DFT results

WS3 (space group P4/ncc) was studied in LDA (remark: doubtful: it includes the strain energy of another functional's geometry), where its ΔE relative to P6/mmm equals -276.7 meV/atom.